Q: What does PET-OMat-S (machine-learned potential) give for a neutral Ag vacancy in CuAgBr2 (space group P-4m2) (32-atom cell, from the pure elements)?
A: The defect formation energy is -0.35 eV.

Q: What does PET-OMAD-S (machine-learned potential) give for a (010) slab of C54-TiSi2 (6.1 Å thick film)?
A: The surface energy is 2.15 J m-2.

Task: estimate the r2SCAN result for a (11-20) slab of Al3NiPt (space group No. 156) (6.2 Å thick film).
Answer: average nearest-neighbor distance ⟨dNN⟩ 2.448 Å, separation of the film's two opposite outermost atomic planes 4.184 Å and minimum nearest-neighbour distance 2.376 Å

Q: What does r2SCAN give for the Ni(Te) (q = 0) defect in NiTe2 (space group No. 205) (24-atom host supercell, Te-rich regime) (remark: doubtful: it includes the strain energy of another functional's geometry)?
A: The defect formation energy is 2.29 eV.

Q: What does HSE06@PBE give for a (010) slab of ZnPbS2 (space group No. 8) (7.5 Å thick film) (remark: doubtful: the cells may differ in a second way, such as a distortion that only some of them made, so their differences needn't come from the stated change)?
A: The theoretical band gap is 2.84 eV.

Q: What does PBEsol give for the Zn(Ag) defect in rock salt AgBr (space group No. 225) (1 out of 16)?
A: The unit-cell parameter a is 5.671 Å, the average bond length at the dopant site (6 nearest neighbors) is 2.739 Å and the relative change in volume per atom is -0.104 %.

Q: What does LDA give for ordered Ga0.2Al0.8Sb (space group No. 8)?
A: The theoretical widest DOS gap near the Fermi level EF is 1.008 eV and the theoretical HOMO-LUMO gap is 1.008 eV.
Experimentally, Ga0.2Al0.8Sb (alloy, F-43m) has a band gap of 1.49 eV (300 K, cast ingot, p-type 8.6e17 to 2.8e18 cm-3, optical).

Task: estimate the PBE result for SnTiAs2Te2 (space group No. 44).
Answer: volume 24.0 Å^3/atom